Simulation summary

Cu (No. 225), (401) slab, unreconstructed, vicinal to (100)
functional: RPBE on rescaled PBEsol geometries
remark: not checked against measurements
vacuum work function: 4.19 eV
measured: Cu (Fm-3m): work function 4.6 eV (typical value)